Simulation summary

Crystal  Method  ΔE vs. initial structure [eV]
Si: silicon with 2 As added and 3 Si removed, structure 9ec2f4  Ours   (PBEsol)  -0.41